crystal & space group & system & functional & remark & result & experiment \\
\hline
AlB$_{4}$N$_{5}$ & I$\bar{4}$m2 & pressurized to 2.5 GPa & TM & - & volume 6.6 Å^3/atom & - \\
Ca$_{2}$MgPAs & Cmc2$_{1}$ & - & DD-PBE0 & - & theoretical VBM–CBM gap 2.06 eV & - \\
YScInN3 & Imm2 & - & r²SCAN & - & a-axis length 3.327 angstrom; lattice parameter b 4.728 angstrom; c-axis length 9.891 angstrom; theoretical density 6.206 g/cm^3; average distance from each atom to its closest neighbor 2.303 angstrom; shortest center-to-vertex distance in the Y coordination polyhedron 2.366 angstrom & - \\
ZrTi$_{2}$Se$_{6}$ & R$\bar{3}$ & - & HSE06+D3(BJ) & - & volume 21.5 Å^3/atom & - \\
Lu5YO9 & P31m & - & OFR2 & - & formation enthalpy -3.61 eV per atom & - \\
hexagonal molybdenum phosphide & - & biaxially strained by -2% in the (11$\bar{2}$0) plane & r²SCAN & - & a-axis length 3.202 angstrom; c-axis length 3.116 angstrom; theoretical density 7.484 g/cm^3; average distance from each atom to its closest neighbor 2.420 angstrom; shortest center-to-vertex distance in the P coordination polyhedron 2.420 angstrom; longest P–X distance (X = first-shell neighbor) 2.436 angstrom & unstrained MoP (P-6m2): density = 7.34 g/cm³; unstrained MoP (hP2, P-6m2): a = 3.23 Å \\
ZrMn4Cu & F-43m & - & HSE06 & - & theoretical VBM–CBM gap 0.00 eV & - \\
yttrium indium oxide & Cm & - & HSE06 & doubtful: it includes the strain energy of another functional's geometry & mixing enthalpy with respect to C2/m Y$_{2}$O$_{3}$ and C2/m In$_{2}$O$_{3}$ 11.54 meV per atom & - \\